DFT results

| Crystal | Symmetry | Method | Remark | Excess enthalpy over a mechanical mixture of P-6m2 LaPt₄Ga₆ and P-6m2 LaNi₄Ga₆ [meV/atom] |
|---|---|---|---|---|
| Ga₆Pt₂Ni₂La | Amm2 | DFT (PBEsol) | doubtful | -3.259 |